Calculated properties

MACE-MPA-0 (machine-learned potential) predicts that tetragonal Tl4In4ICl3Br4 in I4mm has a highest zone-center phonon frequency of the computed cell of 115.5 cm^-1.
DFT (PBE) predicts that a sheet of Hg2Sb2Se5S has a harmonic average of the effective mass of holes over crystal directions of 0.246 m_e.